DFT results

YAu2Sn (P63/mmc) | r2SCAN meta-GGA | worst-axis resistivity scaling figure of merit ρ0 × λ 28.0 ×10⁻¹⁶ Ω m²
Ca3Hf3TaN8 (R-3m, No. 166) | r2SCAN meta-GGA | worst-axis resistivity scaling figure of merit ρ0 × λ 68.2 ×10⁻¹⁶ Ω m² | transport spin polarisation -63 %
MoFe2ZnN (P4/mmm, No. 123) | r2SCAN meta-GGA | worst-axis resistivity scaling figure of merit ρ0 × λ 20.1 ×10⁻¹⁶ Ω m²
AgPdCl2F4 (P-1, No. 2) | r2SCAN meta-GGA | worst-axis resistivity scaling figure of merit ρ0 × λ 129 ×10⁻¹⁶ Ω m² | transport spin polarisation -94 %